DFT results

With r²SCAN+D4, we obtain for the (20-1) surface of HfTa2Se6 in C2/m a surface energy σ of 0.14 J m⁻².

With r2SCAN, we obtain for a (212) slab of Zr-Zn-Ga compound ZrZnGa$_2$ in P4/mmm a surface energy σ of 1.48 J m⁻².

Calculations on a (101) slab of scandium germanide ScGe in Cmcm with PBEsol yield a surface energy σ of 1.22 J m⁻².

With r²SCAN+rVV10, we obtain for a (021) slab of barium indium telluride BaIn$_2$Te$_4$ in Cccm (remark: may be polar) a surface energy σ of 0.46 J m⁻².

With r2SCAN, we obtain for the (100) surface of PbTiO4 in I41md a surface energy σ of 0.79 J m⁻².

Calculations on the (100) Ca$_8$Mg$_8$(AsO$_4$)$_7$(SeO$_4$)F$_8$ surface in C2 with r2SCAN yield a surface energy σ of 1.08 J m⁻².

Calculations on the (310) LaOS surface in Cmce with r²SCAN+rVV10 yield a surface energy σ of 0.99 J m⁻².

Calculations on the (012) surface of K2ZnBr4 in P21/m with r²SCAN+rVV10 yield a surface energy σ of 0.23 J m⁻².

Calculations on a (10$\bar{1}$1) slab of Fe-Ga compound Fe$_3$Ga$_2$ in R$\bar{3}$m with r2SCAN yield a surface energy σ of 1.63 J m⁻².

Calculations on the (01-11) surface of Y2Co17 in R-3m with r2SCAN yield a surface energy σ of 2.21 J m⁻².

With r2SCAN, we obtain for the (001) surface of Mg16Ti7SnO32 in C2 a surface energy σ of 1.27 J m⁻².

With PBEsol, we obtain for a (11$\bar{2}$2) slab of Sc-Pb compound Sc$_5$Pb$_3$ in P6$_3$/mcm a surface energy σ of 1.21 J m⁻².

Calculations on the (013) surface of HfTaB2 in Amm2 with r2SCAN yield a surface energy σ of 3.11 J m⁻².

With r2SCAN, we obtain for the (001) AgIn$_2$AsSe$_2$ surface in I$\bar{4}$m2 a surface energy σ of 0.21 J m⁻².

With PBEsol, we obtain for a (011) slab of Sc-Pd-Ga compound Sc$_5$Pd$_2$Ga$_5$ in Immm a surface energy σ of 1.39 J m⁻².

With r2SCAN, we obtain for a (001) slab of Sc-Ru-Al compound Sc$_{16}$RuAl$_{47}$ in I4/mmm a surface energy σ of 1.52 J m⁻².

With r²SCAN+rVV10, we obtain for the (132) surface of MgCd4S5 in I-4 a surface energy σ of 0.62 J m⁻².

With r2SCAN, we obtain for the (031) surface of KGd(CO3)F2 in Fddd a surface energy σ of 0.47 J m⁻².

With r2SCAN, we obtain for the (100) surface of Nb4NiGa in P4/mcc (no spin) a surface energy σ of 2.58 J m⁻².

Calculations on the (103) surface of CdZnGe2P4 in I-4 with r²SCAN+rVV10 (remark: may be polar) yield a surface energy σ of 0.99 J m⁻².

Calculations on the (20-1) surface of Cu2ZnGeTe3S in Cm with r²SCAN+rVV10 yield a surface energy σ of 0.55 J m⁻².

With r2SCAN, we obtain for a (001) slab of Ir-Al compound IrAl$_5$ in I4/mcm a surface energy σ of 1.35 J m⁻².

With r2SCAN, we obtain for a (211) slab of Li-Pd-Ga compound Li$_4$Pd$_3$Ga in Im$\bar{3}$m a surface energy σ of 0.84 J m⁻².

Calculations on the (113) surface of TiW7 in P4/mmm with r2SCAN yield a surface energy σ of 3.68 J m⁻².

Calculations on the (111) AgIn$_{32}$As$_7$P$_{24}$ surface in Cmm2 with r²SCAN+rVV10 yield a surface energy σ of 0.77 J m⁻².

With PBEsol, we obtain for a (100) slab of zirconium zinc nitride Zr$_3$Zn$_3$N in Fd$\bar{3}$m a surface energy σ of 2.05 J m⁻².

Calculations on the (30-31) surface of TaRu3 in P63/mmc with r2SCAN yield a surface energy σ of 2.75 J m⁻².

With r2SCAN, we obtain for a (100) slab of strontium platinum germanide SrPtGe$_3$ in I4mm a surface energy σ of 0.79 J m⁻².

Calculations on a (130) slab of Ba-Cu-Al compound BaCu$_3$Al$_2$ in Cmmm with r2SCAN yield a surface energy σ of 0.73 J m⁻².

With r2SCAN, we obtain for a (111) slab of copper tantalum niobium selenide Cu$_6$TaNbSe$_8$ in F$\bar{4}$3m (remark: may be polar) a surface energy σ of 0.65 J m⁻².

With r2SCAN, we obtain for a (31$\bar{1}$) slab of Ag-Ga-Al compound Ag$_8$GaAl$_2$ in C2/m a surface energy σ of 0.99 J m⁻².

With r2SCAN, we obtain for a (100) slab of barium niobium oxide Ba$_9$Nb$_{10}$O$_{30}$ in P$\bar{1}$ a surface energy σ of 1.39 J m⁻².